compound; space group; case; method; remark; result
CsNaPH; P3m1; Mg replacing Na (MgNa), 1 out of 9; DFT (r2SCAN); doubtful: the result may have an error that comes from the set-up or the analysis; largest atomic spin magnetic moment 0.116 μB
TiNbRu2; P4/mmm; (110) surface plane, film 4.3 angstroms in thickness; hybrid DFT (HSE06); doubtful; average DOS within approximately ±0.2 eV of the Fermi level 0.577 states/eV per atom
Sr2CeO4; Pbam; (100) surface plane, film 15.2 angstroms in thickness; DFT (r2SCAN); -; surface energy σ 1.21 J m-2
Cs2IrClBr5; I4mm; (100) surface plane, film 14.7 angstroms in thickness; DFT (r2SCAN); -; largest atomic spin magnetic moment 0.643 μB
Y6GaAs2; P-62m; (10-10) surface plane, film 13.6 angstroms in thickness; DFT (r2SCAN); -; computed band gap Eg 0.00 eV
LuAlO3; Imma; neutral Li interstitial (Li_i), 40-atom supercell; WC; -; "total spin moment ms of the cell 0.965 μB; largest atomic spin magnetic moment 0.212 μB"
Y4BiTe3; Cmmm; neutral Te on the Bi site (TeBi), pure-element reservoirs, 32-atom supercell; DFT (r2SCAN); -; E_f -0.64 eV
Fe2PtNi; I4/mmm; -; EAM (force field); -; incompressibility 173 GPa